Calculated properties

With r²SCAN+rVV10, we obtain for the reaction Hf(MeCp)2Me(OMe) → C14H19HfO* + H* (by C-H scission; Hf(MeCp)2Me(OMe) = methoxo(methyl)bis(methylcyclopentadienyl)hafnium) at a full inhibitor layer of 3-hexyne (bound by hexyne → C6H9* + ½ H2; 3.2 per nm²), less one molecule per cell, on bare Ru(0001) (1.57 nm² cell) a reacting C-H distance at the transition state of 1.65 Å, a reacting H-Ru distance at the transition state of 1.73 Å and a reacting C-Ru distance at the transition state of 2.43 Å.

With r²SCAN+rVV10, we obtain for the reaction Zr(NMe2)4 → C8H23N4Zr* + H* (by C-H scission; Zr(NMe2)4 = tetrakis(dimethylamido)zirconium) at a full inhibitor layer of acetic acid (bound by AcOH → C2H3O2* + ½ H2; 7.4 per nm²) on W(110) (clean surface) (lateral cell area: 1.48 nm²) (remark: the inhibitors move aside, over an unknown barrier) a reacting C-H distance at the transition state of 1.62 Å, a reacting H-W distance at the transition state of 1.92 Å and a reacting C-W distance at the transition state of 3.15 Å.

Calculations on the reaction HfCp(NMe2)3 → C11H22HfN3* + H* (by C-H scission; HfCp(NMe2)3 = (cyclopentadienyl)tris(dimethylamido)hafnium) at a full inhibitor layer of 2,2,6,6-tetramethyl-3,5-heptanedione (enol) (bound by Hthd → C11H19O2* + ½ H2; 1.3 per nm²) on Cu(111) (clean surface) (lateral cell area: 1.48 nm²) with r²SCAN+rVV10 (remark: the inhibitors move aside, over an unknown barrier) yield a reacting C-H distance at the transition state of 1.90 Å, a reacting H-Cu distance at the transition state of 1.82 Å and a reacting C-Cu distance at the transition state of 3.53 Å.